Formula & Symmetry & System & Theory & Remark & Result \\
\hline
monoclinic ordered TiGe$_{0.5}$Si$_{1.5}$ & C2, monoclinic & -3% biaxial strain in the (001) plane & vdW-DF-cx & - & density of states N(E) averaged over approximately E$_{F}$ ± 0.2 eV 0.369 states/eV per atom \\
orthorhombic TiZr$_{2}$O$_{6}$ (titanium zirconium oxide) & Immm, orthorhombic & - & r2SCAN & doubtful: it includes the strain energy of another functional's geometry & E$_{f}$ -3.4 eV/atom \\
cubic SbTiO$_{3}$ & Pm$\bar{3}$m, cubic & at 4 GPa & SevenNet-l3i5 (machine-learned potential) & - & volume per atom 12 Å³ per atom \\
HfZr2VO8 & Pmm2 & - & PBE & - & E$_{f}$ -3.1 eV/atom \\